According to HSE06, a vanadium-for-hafnium substitution in monoclinic hafnium oxide (charge -2, spin 3/2, about C1 symmetry, nucleus: O with 3 Hf at 2.09 to 2.19 Å and 1 V at 2.20 Å, 2.2 Å from the atom with the most spin) has an isotropic ¹⁷O hyperfine coupling a of 1.65 MHz, an axial ¹⁷O hyperfine coupling b (A∥ = a + 2b) of 0.30 MHz, a quadrupole coupling eQVzz/h of ¹⁷O of -0.71 MHz, a field-gradient asymmetry η of 0.44, a net spin on the atom (in its Voronoi cell) of 0.031 electrons and a net s spin on the atom (in its PAW sphere) of -0.001 electrons.
According to r2SCAN on HSE06 geometries, Sc on Mg's site next to Ti on Mg's site in MgO [Fm-3m] (charge 0, spin 3/2, about C2v symmetry, nucleus: O with 5 Mg at 2.09 to 2.12 Å and 1 Sc at 2.22 Å, 4.59 Å from the atom with the most spin, mean of 2 alike) (remark: in a test radical the isotropic part was over 25% off the all-electron value) has an isotropic ¹⁷O hyperfine coupling a of -0.36 MHz and an axial ¹⁷O hyperfine coupling b (A∥ = a + 2b) of -0.28 MHz.
At the DD-PBE0 on HSE06 geometries level, the sodium–sulfur complex (Naᵢ–S_O) in alpha-quartz silica (charge 0, spin 1/2, about C1 symmetry, nucleus: O with 2 Si at 1.59 to 1.69 Å, 1.69 Å from the atom with the most spin) shows an isotropic ¹⁷O hyperfine coupling a of -157 MHz, an axial ¹⁷O hyperfine coupling b (A∥ = a + 2b) of -11.8 MHz, a quadrupole coupling eQVzz/h of ¹⁷O of -5.12 MHz and a net spin on the atom (in its Voronoi cell) of 0.091 electrons.
According to r2SCAN on HSE06 geometries, a scandium-for-hafnium substitution (ScHf) in ordered Hf₀.₅Zr₀.₅O₂ [Pc] (polar orthorhombic phase, Hf and Zr in alternate (001) planes, charge 0, spin 1/2, about C1 symmetry, nucleus: O with 2 Zr at 2.11 to 2.22 Å, 1 Hf at 2.12 Å and 1 Sc at 2.32 Å, 2.77 Å from the atom with the most spin) (remark: a lower, rearranged state exists; in a test radical the isotropic part was over 25% off the all-electron value) has an isotropic ¹⁷O hyperfine coupling a of -4.25 MHz and an axial ¹⁷O hyperfine coupling b (A∥ = a + 2b) of -4.31 MHz.
According to DD-PBE0 on HSE06 geometries, F on O's site next to Mg on Al's site in θ-Al2O3 [C2/m] (charge -1, spin 1/2, on the O site with 3 Al at a mean 1.83 Å and the Al site with 6 O at a mean 1.93 Å, about C1 symmetry, nucleus: O with 2 Al at 1.74 to 1.79 Å and 1 Mg at 1.99 Å, 3.46 Å from the atom with the most spin) (remark: this charge is never the stable one) has an isotropic ¹⁷O hyperfine coupling a of -77.1 MHz, an axial ¹⁷O hyperfine coupling b (A∥ = a + 2b) of -5.81 MHz, a quadrupole coupling eQVzz/h of ¹⁷O of -2.07 MHz and a net spin on the atom (in its Voronoi cell) of 0.056 electrons.
At the HSE06 level, a technetium-for-titanium substitution (TcTi) in rutile titanium dioxide (charge +1, spin 1, about C2 symmetry, nucleus: O with 1 Tc at 1.85 Å and 2 Ti at 2.08 Å, 1.85 Å from the atom with the most spin) shows an isotropic ¹⁷O hyperfine coupling a of 0.38 MHz, an axial ¹⁷O hyperfine coupling b (A∥ = a + 2b) of -7.21 MHz, a quadrupole coupling eQVzz/h of ¹⁷O of 2.64 MHz, a field-gradient asymmetry η of 0.87, a net spin on the atom (in its Voronoi cell) of 0.061 electrons and a net p spin on the atom (in its PAW sphere) of 0.031 electrons.
At the PBEsol on HSE06 geometries level, Hg on In's site in bixbyite In2O3 [Ia-3] (charge 0, spin 1/2, on the In site with 6 O at a mean 2.19 Å, about C2 symmetry, nucleus: O with 3 In at 2.17 to 2.22 Å and 1 Hg at 2.25 Å, 2.81 Å from the atom with the most spin, mean of 2 alike) shows an isotropic ¹⁷O hyperfine coupling a of -22.1 MHz, an axial ¹⁷O hyperfine coupling b (A∥ = a + 2b) of -24.4 MHz, a quadrupole coupling eQVzz/h of ¹⁷O of -2.06 MHz and a net spin on the atom (in its Voronoi cell) of 0.157 electrons.
At the PBEsol on HSE06 geometries level, a mercury-for-titanium substitution (HgTi) in tetragonal strontium titanate (charge -1, spin 1/2, about C1 symmetry, nucleus: O with 1 Ti at 1.91 Å, 1 Hg at 2.09 Å and 4 Sr at 2.56 to 3.04 Å, 2.09 Å from the atom with the most spin, mean of 2 alike) (remark: this charge is never the stable one; some of the distortion may be the host's own) shows an isotropic ¹⁷O hyperfine coupling a of -39.2 MHz, an axial ¹⁷O hyperfine coupling b (A∥ = a + 2b) of -24.1 MHz, a quadrupole coupling eQVzz/h of ¹⁷O of -5.74 MHz and a net spin on the atom (in its Voronoi cell) of 0.150 electrons.
At the HSE06 level, the titanium–carbon complex (TiZr–CO) in monoclinic zirconia [P2₁/c] (charge -1, spin 1/2, on the O site with 4 Zr at a mean 2.21 Å, about C1 symmetry, nucleus: O with 3 Zr at 2.12 to 2.21 Å and 1 Ti at 2.32 Å, 2.57 Å from the atom with the most spin) (remark: this charge is never the stable one) shows an isotropic ¹⁷O hyperfine coupling a of -23.1 MHz, an axial ¹⁷O hyperfine coupling b (A∥ = a + 2b) of -9.54 MHz, a quadrupole coupling eQVzz/h of ¹⁷O of -1.24 MHz, a field-gradient asymmetry η of 0.35, a net spin on the atom (in its Voronoi cell) of 0.059 electrons and a net s spin on the atom (in its PAW sphere) of 0.003 electrons.
At the r2SCAN on HSE06 geometries level, a chromium-for-germanium substitution (CrGe) in rutile germanium dioxide (charge 0, spin 1, about D2h symmetry, nucleus: O with 2 Ge at 1.87 to 1.91 Å and 1 Cr at 1.89 Å, 1.89 Å from the atom with the most spin, mean of 4 alike) (remark: in a test radical the isotropic part was over 25% off the all-electron value) shows an isotropic ¹⁷O hyperfine coupling a of 0.83 MHz and an axial ¹⁷O hyperfine coupling b (A∥ = a + 2b) of 1.06 MHz.
According to DD-PBE0 on HSE06 geometries, an iron-for-lanthanum substitution (FeLa) in hexagonal lanthanum oxide (charge +2, spin 7/2, about Cs symmetry, nucleus: O with 1 Fe at 1.91 Å and 3 La at 2.61 to 2.85 Å, 1.91 Å from the atom with the most spin) has an isotropic ¹⁷O hyperfine coupling a of -12.6 MHz, an axial ¹⁷O hyperfine coupling b (A∥ = a + 2b) of 2.22 MHz, a quadrupole coupling eQVzz/h of ¹⁷O of 0.40 MHz and a net spin on the atom (in its Voronoi cell) of 0.446 electrons.
At the HSE06 level, the hydrogen–silicon complex (Hᵢ–Si_Hf) in hafnium silicate [I4₁/amd] (charge 0, spin 1/2, about C1 symmetry, nucleus: O with 2 Si at 1.66 to 1.70 Å and 1 Hf at 2.35 Å, 1.7 Å from the atom with the most spin) (remark: this charge is never the stable one) shows an isotropic ¹⁷O hyperfine coupling a of -65.9 MHz, an axial ¹⁷O hyperfine coupling b (A∥ = a + 2b) of -7.78 MHz, a quadrupole coupling eQVzz/h of ¹⁷O of -4.97 MHz, a field-gradient asymmetry η of 0.61, a net spin on the atom (in its Voronoi cell) of 0.048 electrons and a net s spin on the atom (in its PAW sphere) of 0.007 electrons.